Calculated properties

InCdBiBr2Cl4 (space group C2) was studied in rev-vdW-DF2 (remark: doubtful: it includes the strain energy of another functional's geometry), where its energy of formation equals -1.07 eV/atom.
Experimentally, Sc2O3 (C-type (bcc), Ia-3) has a formation enthalpy of -1909 kJ/mol (298.15 K). Within MACE-MPA-0 (machine-learned potential), scandium oxide (Sc2O3) (space group P6_3/mmc) is found to have an energy of formation of -3.59 eV/atom.
ordered Mo0.5W0.5N (space group P-6m2) was studied in PET-OMAD-S (machine-learned potential), where its energy of formation equals -0.22 eV/atom.
MgSnTe2 (space group R-3m) was studied in DFT-HSE06, where its energy of formation equals -0.60 eV/atom.
Within DFT-HSE06, Na2CdZnP2 (space group P-6m2) is found to have an energy of formation of -0.37 eV/atom.
Within DFT-r2SCAN, Ga3AlNAs3 (space group Pmm2) is found to have an energy of formation of -0.44 eV/atom.
Within DFT-r2SCAN, Ta2W3Ru2 (space group R-3m) is found to have an energy of formation of -0.05 eV/atom.
D019 Zr3Al was studied in r2SCAN+rVV10, where its energy of formation equals -0.31 eV/atom.